Ag2AuGe (space group F-43m) | GGA-PBEsol | average DOS within approximately ±0.2 eV of the Fermi level: 0.189 states/eV per atom | mean Fermi speed: 10.58 10⁵ m/s | C11: 115.7 GPa | C12: 117.6 GPa | C44: 35.29 GPa
rhombohedral molybdenum diboride, ε_biax = +1.5% in the (0001) plane, all other strains zero | r²SCAN | average DOS within approximately ±0.2 eV of the Fermi level: 0.303 states/eV per atom | polarization-averaged intraband plasma energy: 6.078 eV | bare in-plane plasma frequency ω_p,ab: 5.395 eV | ħω_p,c: 7.254 eV | orientation-averaged ρλ product: 9.286 10⁻¹⁶ Ω m² | in-plane ρλ product: 10.98 10⁻¹⁶ Ω m²